Calculated properties

crystal; symmetry; method; result; experiment
strontium bismuth oxide SrBi₂O₄; C2/m; r2SCAN+rVV10; "DOS effective mass of electrons m_de 1.16 m0; electron effective mass in the lightest direction 0.26 m0; maximum directional electron effective mass 4.67 m0; vertical energy gap from the conduction band edge to the next band up 0.42 eV; m*_DOS,h 4.57 m0; hole effective mass in the lightest direction 1.15 m0"; -
IrTeI; C2/m; r2SCAN; "DOS effective mass of electrons m_de 1.28 m0; electron effective mass in the lightest direction 0.33 m0; maximum directional electron effective mass 0.72 m0; vertical energy gap from the conduction band edge to the next band up 0.56 eV; m*_DOS,h 1.16 m0; hole effective mass in the lightest direction 0.55 m0"; -
CaCdO2; R-3m; r2SCAN; "DOS effective mass of electrons m_de 0.32 m0; electron effective mass in the lightest direction 0.32 m0; maximum directional electron effective mass 0.32 m0; vertical energy gap from the conduction band edge to the next band up 4.41 eV; m*_DOS,h 2.60 m0; hole effective mass in the lightest direction 0.92 m0"; -
α-MnS; Fm3̄m; r2SCAN+rVV10; "DOS effective mass of electrons m_de 4.27 m0; electron effective mass in the lightest direction 1.51 m0; maximum directional electron effective mass 1.51 m0; vertical energy gap from the conduction band edge to the next band up 0.90 eV; m*_DOS,h 0.87 m0; hole effective mass in the lightest direction 0.43 m0"; -
InSiHS; P2₁/m; r2SCAN+rVV10; "DOS effective mass of electrons m_de 1.13 m0; electron effective mass in the lightest direction 0.22 m0; maximum directional electron effective mass 1.60 m0; vertical energy gap from the conduction band edge to the next band up 1.23 eV; m*_DOS,h 3.48 m0; hole effective mass in the lightest direction 0.77 m0"; -
ZnIBr; Pmmn; r2SCAN+D4; "DOS effective mass of electrons m_de 0.29 m0; closest approach in energy of the next band to the lowest conduction band in the vicinity of the CBM 0.95 eV; electron effective mass in the lightest direction 0.26 m0; maximum directional electron effective mass 0.33 m0; vertical energy gap from the conduction band edge to the next band up 1.12 eV; m*_DOS,h 4.23 m0"; -
tungsten molybdenum selenide W₂MoSe₆; P6̄2m; r2SCAN; "DOS effective mass of electrons m_de 1.37 m0; electron effective mass in the lightest direction 0.45 m0; maximum directional electron effective mass 16.97 m0; vertical energy gap from the conduction band edge to the next band up 0.18 eV; m*_DOS,h 2.81 m0; hole effective mass in the lightest direction 0.78 m0"; -
TlSbS₂; P2₁/c; r2SCAN+rVV10; "DOS effective mass of electrons m_de 1.23 m0; electron effective mass in the lightest direction 0.26 m0; maximum directional electron effective mass 0.59 m0; vertical energy gap from the conduction band edge to the next band up 0.04 eV; m*_DOS,h 0.54 m0; hole effective mass in the lightest direction 0.25 m0"; -
zirconium tin oxide ZrSnO₄; P2/c; r2SCAN+rVV10; "DOS effective mass of electrons m_de 1.49 m0; electron effective mass in the lightest direction 0.67 m0; maximum directional electron effective mass 1.56 m0; vertical energy gap from the conduction band edge to the next band up 0.74 eV; m*_DOS,h 4.39 m0; hole effective mass in the lightest direction 2.24 m0"; -
Na3HSe; Pm-3m; r2SCAN; "DOS effective mass of electrons m_de 0.74 m0; electron effective mass in the lightest direction 0.35 m0; maximum directional electron effective mass 0.35 m0; vertical energy gap from the conduction band edge to the next band up 2.84 eV; m*_DOS,h 5.10 m0; hole effective mass in the lightest direction 1.19 m0"; -
barium silver selenide BaAg₂Se₂; I4₁/amd; r2SCAN+rVV10; "DOS effective mass of electrons m_de 0.75 m0; electron effective mass in the lightest direction 0.21 m0; maximum directional electron effective mass 0.86 m0; vertical energy gap from the conduction band edge to the next band up 0.28 eV; m*_DOS,h 1.78 m0; hole effective mass in the lightest direction 0.55 m0"; -
demicheleite-(Cl) (BiSCl); -; r2SCAN; "DOS effective mass of electrons m_de 1.14 m0; lightest-direction m_e* (r2SCAN) 0.32 m0; maximum directional electron effective mass 1.80 m0; vertical energy gap from the conduction band edge to the next band up 0.47 eV; m*_DOS,h 1.56 m0; hole effective mass in the lightest direction 0.53 m0"; -
mercury zinc sulfide HgZn₂S₃; Imm2; r2SCAN+rVV10; "DOS effective mass of electrons m_de 0.15 m0; electron effective mass in the lightest direction 0.15 m0; maximum directional electron effective mass 0.17 m0; vertical energy gap from the conduction band edge to the next band up 2.77 eV; m*_DOS,h 1.03 m0; hole effective mass in the lightest direction 0.31 m0"; -
Sb₂AsS₂; C2/m; r2SCAN+D4; "DOS effective mass of electrons m_de 0.42 m0; closest approach in energy of the next band to the lowest conduction band in the vicinity of the CBM 0.51 eV; electron effective mass in the lightest direction 0.09 m0; maximum directional electron effective mass 1.09 m0; vertical energy gap from the conduction band edge to the next band up 1.03 eV; m*_DOS,h 0.42 m0"; -
lithium cadmium zinc antimonide Li₃CdZn₂Sb₃; Imm2; r2SCAN; "DOS effective mass of electrons m_de 0.09 m0; electron effective mass in the lightest direction 0.09 m0; maximum directional electron effective mass 0.10 m0; vertical energy gap from the conduction band edge to the next band up 0.52 eV; m*_DOS,h 0.92 m0; hole effective mass in the lightest direction 0.26 m0"; -
wurtzite AlSb; P63mc; r2SCAN+rVV10; "DOS effective mass of electrons m_de 2.27 m0; electron effective mass in the lightest direction 0.27 m0; maximum directional electron effective mass 0.36 m0; vertical energy gap from the conduction band edge to the next band up 1.30 eV; m*_DOS,h 0.92 m0; hole effective mass in the lightest direction 0.50 m0"; "AlSb (F-43m): electron mass = 0.39 m_e (300 K); AlSb (zincblende, F-43m): hole mass = 0.4 m_e (300 K)"